At the PBE0-D3(BJ) on r²SCAN+rVV10 geometries level, the reaction In-O + NH3 → In-NH2 + H-O of one molecule with one In-O bond in In2O3 (amorphous) (averaged over 3 representative bonds) (remark: the same calculation in r2SCAN+rVV10 missed its lab check on reaction energies; a learned potential made the glass; the search is unsure in glasses with a metal; at some sites the attacked bond doesn't fully break; at some sites it includes a lasting rearrangement of the glass) shows a net reaction energy E_rxn (reference: molecule in vacuum and empty glass matrix, negative values favorable) of 1.41 eV.